scalar-relativistic ωB97M-V gives an isolated neutral Co–Hf atom pair (head-on impact, CM-frame energies, lowest electronic state obtained) (remark: not checked against measurements) a minimum approach distance at an energy of 300 eV of 0.838 angstrom, a minimum approach distance at an energy of 1000 eV of 0.636 angstrom and a minimum approach distance at an energy of 3000 eV of 0.4627 angstrom. scalar-relativistic LDA predicts that an isolated neutral Si–Cd atom pair (head-on impact, CM-frame energies, lowest electronic state obtained) (remark: not checked against measurements) has a minimum approach distance at an energy of 1000 eV of 0.538 angstrom and a minimum approach distance at an energy of 3000 eV of 0.366 angstrom. scalar-relativistic r2SCAN predicts that an isolated neutral Al–Pd atom pair (head-on impact, CM-frame energies, lowest electronic state obtained) (remark: not checked against measurements) has a minimum approach distance at an energy of 1000 eV of 0.521 angstrom and a minimum approach distance at an energy of 3000 eV of 0.3512 angstrom. scalar-relativistic r2SCAN gives an isolated pair of neutral F and I atoms (lowest electronic state found, head-on collision, by centre-of-mass energy) (remark: not checked against measurements) a minimum approach distance at an energy of 1 eV of 1.513 angstrom, a minimum approach distance at an energy of 3 eV of 1.454 angstrom, a minimum approach distance at an energy of 10 eV of 1.330 angstrom, a minimum approach distance at an energy of 30 eV of 1.164 angstrom, a minimum approach distance at an energy of 100 eV of 0.945 angstrom and a minimum approach distance at an energy of 300 eV of 0.716 angstrom.